{"formula": "CO* on Mo(321)", "case": "in-plane cell area 1.11 nm²", "xc": "optB88-vdW//rev-vdW-DF2", "mean adsorption energy per adsorbate (negative if bound) (0.9 per nm²) [eV]": -2.12, "mean adsorption energy per adsorbate (negative if bound) (5.4 per nm²) [eV]": -2.09, "mean adsorption energy per adsorbate (negative if bound) (7.2 per nm²) [eV]": -1.96, "mean adsorption energy per adsorbate (negative if bound) (9.0 per nm²) [eV]": -1.88, "mean adsorption energy per adsorbate (negative if bound) (10.8 per nm²) [eV]": -1.78, "mean adsorption energy per adsorbate (negative if bound) (14.4 per nm²) [eV]": -1.60}
{"formula": "Σ31 (7-32)[11-2] symmetric tilt grain boundary in fcc Al", "xc": "r²SCAN", "remark": "not checked against measurements", "work of separation [J/m²]": 1.67}
{"formula": "interstitial Cu at the Σ13 (510)[001] symmetric tilt grain boundary in diamond-cubic Si", "case": "most stable site, charge 0, one solute atom per 1.51 nm²", "xc": "r²SCAN", "shortest Cu-Si distance from the solute [Å]": 2.30, "Bader charge of the Cu solute [e]": -0.11, "Voronoi volume of the Cu solute [Å³]": 18.5}
{"formula": "β-Ga2O3", "sg": "C2/m", "case": "Sn interstitial, in the lowest-energy configuration along its migration path", "xc": "HSE", "remark": "a rival form or path lies close; not checked against measurements", "relaxation volume (charge +2, Fermi level at the valence band top) [Å³]": 25.3, "relaxation volume (charge +2, Fermi level at the conduction band bottom) [Å³]": 40.1}
{"formula": "clean W(100)", "case": "one impact of a neutral 15 eV He atom, incident along the normal, on a line that passes 1.63 Å from W at the top and 1.06 Å from W 1.5 Å below the top, slab at 0 K, at the moment of the greatest force on the projectile", "xc": "PBEsol on r²SCAN geometries", "remark": "not checked against measurements; one trajectory, not a mean", "potential energy (relative to the slab at rest and the projectile far away) [eV]": 12.46}
{"formula": "molybdenum nitride (MoN)", "sg": "Pnma", "case": "Ru diffusion by exchange with a vacancy, on the Mo site, paired with a V_Mo, axes b < c < a", "xc": "PBEsol on r²SCAN geometries", "remark": "not checked against measurements; the perfect host can distort, which makes this less sure; a lower path may be missing; activation energies built on it missed their lab check", "migration barrier (along [010]) [eV]": 3.14, "upper bound on the migration barrier (within the (100) plane) [eV]": 3.23, "upper bound on the migration barrier (in all three dimensions) [eV]": 3.33, "top of the highest hop in which the guest moves (above the lowest guest-vacancy pair) [eV]": 2.75}
{"formula": "clean NiSi(010) (Pnma setting, b the shortest axis)", "case": "N atom (bonded to N, and to Si and Ni of the surface) of intact adsorbed N2O, coverage = 0.89/nm2", "xc": "r²SCAN ΔSCF on r²SCAN+rVV10 geometries", "remark": "not checked against measurements; the thin slab distorts; the surface is metastable, as it has a lower form; at best metastable, as a reacted form is lower; a bond of the surface opens", "core-level N 1s binding-energy shift (relative to N bonded to N in gaseous N2O, after adding the adsorbate-free surface's work function) [eV]": -6.07, "initial-state part of the N 1s shift (relative to N bonded to N in gaseous N2O, after adding the adsorbate-free surface's work function) [eV]": -0.42, "final-state (screening) part of the N 1s shift (relative to N bonded to N in gaseous N2O, after adding the adsorbate-free surface's work function) [eV]": -5.65}
{"formula": "clean CoSi2(111) surface with Si–Co–Si trilayer termination", "case": "O atom (in C2F3O; bonded to C, and to Si of the surface) of reacted CF3COOH (split into OH (on Co and Si) and C2F3O (on Co and Si)), coverage = 0.91/nm2", "xc": "PBEsol ΔSCF on r²SCAN+rVV10 geometries", "remark": "its lab check passed, but had no case like this; other products may be lower", "core-level O 1s binding energy (from the Fermi level, calibrated to one measured line) [eV]": 531.89}
{"formula": "Co", "sg": "P63/mmc", "case": "randomly placed interstitial H atoms, 12.0 per 100 lattice sites, begun with parallel moments, atoms at rest, averaged over directions", "xc": "LDA + Kubo-Greenwood on PBEsol geometries", "remark": "not checked against measurements; the extrapolation to zero broadening is over 20% unsure; functionals differ widely on it", "residual resistivity of one spin channel alone (spin parallel to the starting moments) [μΩ cm]": 15, "residual resistivity of one spin channel alone (spin antiparallel to the starting moments) [μΩ cm]": 16}
{"formula": "amorphous MoO3 slab with a surface OH density of 4.1 per nm², modeling the native oxide on molybdenum", "case": "reaction MoOCl4 → MoOCl3* + Cl*, A = 1.46 nm² per cell", "xc": "optB88-vdW//r²SCAN+rVV10", "remark": "not checked against measurements; one patch of a glass that a learned potential made", "reaction energy (from the separated reactants to the adsorbed products) [eV]": -1.06}
{"formula": "zinc-blende SiC", "case": "Rh-on-Si substitution, 1×10²⁰ cm⁻³ of defects in the +1 charge state, neglecting phonon-carrier scattering", "xc": "r²SCAN + T-matrix and Boltzmann transport", "remark": "this method missed its lab check on dopants that give free carriers", "mean phonon-defect scattering rate from the mass change alone (2 THz) [ns⁻¹]": 0.58, "mean phonon-defect scattering rate from the mass change alone (3 THz) [ns⁻¹]": 4.3, "mean phonon-defect scattering rate from the mass change alone (4 THz) [ns⁻¹]": 26, "mean phonon-defect scattering rate from the mass change alone (6 THz) [ns⁻¹]": 350, "mean phonon-defect scattering rate from the mass change alone (8 THz) [ns⁻¹]": 91, "mean phonon-defect scattering rate from the mass change alone (12 THz) [ns⁻¹]": 57}
{"formula": "amorphous In-Ga-Zn oxide (In:Ga:Zn = 1:1:2)", "case": "Zn atom (neighbours O at 1.90, 1.92, 1.94 and 2.05 Å; nearest metal Zn at 3.01 Å; 5.85 Å from the defect) at interstitial H (charge 0; as H on metal; nearest metals Zn at 1.7 Å, In at 1.8 Å, Zn at 2.7 Å, Ga at 3.3 Å and In at 3.4 Å)", "xc": "r²SCAN", "remark": "a learned potential made the glass; the structure isn't a minimum in HSE06; the isotropic part lacks core polarization; this form is never the stable one in HSE06", "isotropic ⁶⁷Zn hyperfine coupling [MHz]": -16.3, "principal ⁶⁷Zn hyperfine value (smallest in size) [MHz]": -9.7, "principal ⁶⁷Zn hyperfine value (middle in size) [MHz]": -17.3, "principal ⁶⁷Zn hyperfine value (largest in size) [MHz]": -22.0}